First-principles data

| formula | space group | case | functional | remark | result |
|---|---|---|---|---|---|
| SbPO4 | P21/m | N on O's site, site 2e at 0.83 0.25 0.33, in the growth that favours it most | r²SCAN+rVV10 with HSE06 band edges | - | formation energy with Fermi level in mid gap 1.44 eV |
| AlFePt<sub>2</sub> | No. 123 | - | r²SCAN + SOC | - | orbital moments (spins along c, Pt) 0.041 μB; orbital moments (spins along c, Fe) 0.089 μB; orbital moments (spins along a, Pt) 0.038 μB; orbital moments (spins along a, Fe) 0.048 μB |
| Ti<sub>3</sub>Mg<sub>2</sub>O<sub>8</sub> | No. 186 | Ti<sub>i</sub> defect | r²SCAN with HSE06 band edges | further charges may be stable | transition level above valence band (+4/+3) 3.50 eV; transition level below conduction band (+4/+3) 0.89 eV |
| Sc2HfCo | Cmcm | - | DFT-r2SCAN | - | Curie Weiss temperature 89 K |
| As<sub>2</sub>TeSe<sub>2</sub> | No. 12 | Te<sub>As</sub> defect, atomic position 4i: 0.12, 0, 0.43 | DFT-HSE06 | - | transition level above valence band (+1/-1) 0.63 eV; transition level below conduction band (+1/-1) 0.37 eV |
| AlBiTeO<sub>6</sub> | No. 163 | free holes | HSE06 + SOC | - | highest power factor over relaxation time (300 K) 8.2 ×10¹⁰ W/(m K² s) |
| Ba2BiMgO6 | Fm-3m | - | DFT-r2SCAN | - | spin wave stiffness 876 meV Å²; exchange stiffness 2.4 pJ/m |
| IrCa<sub>2</sub>Sr<sub>3</sub> | No. 15 | - | r²SCAN+rVV10 | - | field gradient Vzz (Ca) -2.58 ×10²¹ V/m²; field gradient's asymmetry (Ca) 0.02; quadrupole coupling size (Ca) 2.55 MHz; highest NQR line (Ca) 0.546 MHz; field gradient Vzz (Ir) -4.05 ×10²¹ V/m²; field gradient's asymmetry (Ir) 0.08 |
| NbSr<sub>2</sub>N<sub>3</sub> | No. 15 | Nb<sub>i</sub> defect | r²SCAN with HSE06 band edges | - | transition level above valence band (+5/+3) 1.34 eV; transition level below conduction band (+5/+3) 2.02 eV; transition level above valence band (+3/+2) 1.60 eV; transition level below conduction band (+3/+2) 1.75 eV; transition level above valence band (+2/+1) 2.00 eV; transition level below conduction band (+2/+1) 1.36 eV |
| Ti<sub>3</sub>ULi<sub>4</sub>S<sub>8</sub> | No. 166 | - | DFT-r2SCAN | - | mean Bader basin volume (Li) 3.7 Å³; mean Bader basin volume (U) 18.3 Å³; mean Bader basin volume (Ti) 10.2 Å³; mean Bader basin volume (S) 27.0 Å³ |
| ZnIrCaGe | No. 160 | - | DFT-r2SCAN | - | field gradient Vzz (Ir) 21.2 ×10²¹ V/m²; field gradient's asymmetry (Ir) 0.00 |
| β-vanadium pentoxide | - | Mo<sub>V</sub> defect, Wyckoff 2e, x = 0.74, y = 0.25, z = 0.22, equilibrated with the competing phases the compound would decompose into | r²SCAN+rVV10 with HSE06 band edges | further charges may be stable | formation energy with Fermi level at valence band top (charge +1) -2.28 eV |
| AuAgY<sub>2</sub>Se<sub>4</sub> | No. 187 | - | r²SCAN+rVV10 | - | field gradient Vzz (Au) -41.1 ×10²¹ V/m²; field gradient's asymmetry (Au) 0.00 |
| IrHgRbF<sub>6</sub> | No. 149 | - | DFT-r2SCAN | - | field gradient Vzz (Hg) 18.6 ×10²¹ V/m²; field gradient's asymmetry (Hg) 0.00 |
| Ba6Sc2Al4O15 | P2/c | Mg on Sc's site, in the growth that favours it most | r²SCAN with HSE06 band edges | further charges may be stable | formation energy with Fermi level in mid gap -0.55 eV |
| Nb<sub>3</sub>NiS<sub>6</sub> | No. 182 | neutral V<sub>Nb</sub> defect, lattice site 2a (0 0 0), μ_Nb at the Nb-rich limit | DFT-r2SCAN | ends as Ni on Nb's site, 4.5 Å from a vacancy of Ni | defect formation energy 4.4 eV |
| lithium hexatitanate (Li<sub>2</sub>Ti<sub>6</sub>O<sub>13</sub>) | No. 12 | Nb<sub>Ti</sub> defect, Wyckoff 4i, x = 0.12, y = 0, z = 0.09, growth conditions giving the defect its lowest formation energy | r²SCAN with HSE06 band edges | further charges may be stable | formation energy with Fermi level at valence band top (charge +1) -3.69 eV |
| BaTiO3 | Amm2 | interstitial O | DD-RSH-CAM | further charges may be stable; By its imaginary polar vibration the perfect crystal would distort at 0 K, and these numbers are for the undistorted form | transition level above valence band (+1/0) 1.28 eV; transition level below conduction band (+1/0) 3.65 eV; transition level above valence band (0/-2) 3.55 eV; transition level below conduction band (0/-2) 1.38 eV |
| Pt<sub>3</sub>IrSr<sub>2</sub>As<sub>4</sub> | No. 115 | - | DFT-r2SCAN | - | quadrupole coupling size (Ir) 159 MHz; highest NQR line (Ir) 79.6 MHz |
| InAs0.6875Sb0.3125/Al0.5625Ga0.4375Sb on InAs0.6875Sb0.3125(001) | - | - | HSE06 + SOC | - | hole barrier from the first layer into the second -0.109 eV; calculated first layer's gap 0.073 eV |
| pre-perovskite lead titanate | - | Nb<sub>Ti</sub> defect, growth conditions most conducive to defect formation | r²SCAN with HSE06 band edges | further charges may be stable | formation energy with Fermi level at valence band top (charge +1) -2.12 eV; formation energy with Fermi level at valence band top (charge 0) 1.19 eV |
| AlInAg<sub>2</sub>O<sub>4</sub> | No. 164 | Si<sub>Al</sub> defect, at the chemical potentials of the host's decomposition phases | r²SCAN with HSE06 band edges | further charges may be stable | formation energy with Fermi level at valence band top (charge +1) 0.53 eV |
| Hf3MnPt12 | P4/mmm | - | r²SCAN + SOC | - | orbital moments (spins along c, Mn) 0.028 μB; orbital moments (spins along [110], Mn) 0.026 μB |
| 6H-cadmium iodide | No. 156 | conduction electrons | r²SCAN + SOC | - | Seebeck coefficient at 900 K (doping 1e+18 per cm³) -669 μV/K; Seebeck coefficient at 900 K (doping 1e+19 per cm³) -471 μV/K; Seebeck coefficient at 900 K (doping 1e+20 per cm³) -278 μV/K; Seebeck coefficient at 900 K (doping 1e+21 per cm³) -114 μV/K |